With r2SCAN, we obtain for Ga₂Ge₂Te₇ [C2/m] (lattice fixed to that of Sc₂Ge₂Te₇) a density of states within about 0.4 eV of the Fermi level of 0.504 states/eV per atom.

Calculations on FeNaH₃ [P6₃/mmc] (ferromagnetic alignment) with LDA yield a density of states within about 0.4 eV of the Fermi level of 0.464 states/eV per atom and a spin polarisation near the Fermi level of -38.83 %.